Calculated properties

formula & symmetry & functional & remark & result \\
\hline
Co3RhSi2 & Pmn21 & DFT-r2SCAN & the magnetic order is undecided & net magnetic moment μ 0.5 μB per atom \\
Sr$_2$Sc$_2$B$_4$O$_{11}$ & P$\bar{1}$ & DFT-r2SCAN & - & r2SCAN electronic dielectric constant 3.33 \\
alpha-PtO$_2$ & P$\bar{3}$m1 & r2SCAN+rVV10 & - & net magnetic moment μ 0.0 μB per atom \\
SrSn$_2$Se$_5$ & Pccn & DFT-r2SCAN & - & volume per atom 28 Å^3/atom \\
Rh3V2O10 & P-421m & r2SCAN+rVV10 & - & enthalpy of formation -1.7 eV/atom \\
Sn2NbSiS6 & C2 & r2SCAN+rVV10 & - & enthalpy of formation -0.8 eV/atom \\
GdTaB$_4$ & P6/mmm & DFT-r2SCAN & the magnetic order is undecided & site magnetic moment (max.) 7.00 Bohr magnetons; magnetization 0.00 T; magnitude of the spin polarisation of the Fermi-level density of states 0.00 %; min(E$_{non}$-FM) − E$_{FM}$ -3 meV per magnetic atom \\
Cu$_2$Ru$_2$O$_5$ & P1 & DFT-r2SCAN & - & volume per atom 11 Å^3/atom \\